orthorhombic cesium rubidium nickel oxide (CsRb$_3$Ni$_2$O$_4$) (Amm2, No. 38)
functional: r2SCAN+rVV10
largest spin moment on one atom: 1.317 μB

Cs3RbNi2O4 (Amm2)
functional: BEEF-vdW
largest spin moment on one atom: 1.202 μB
energy of mixing from Cs2NiO2 and Rb2NiO2 in the I4/mmm structure: 5.863 meV/atom

monoclinic chromium indium gallium oxide (Cr$_2$InGaO$_6$) (Pm, No. 6), same cell size and shape as Mo$_2$InGaO$_6$
functional: N12-SX
largest spin moment on one atom: 2.795 μB

monoclinic magnesium vanadium iodide (MgVI$_4$) (P2/m, No. 10)
functional: rVV10
largest spin moment on one atom: 2.741 μB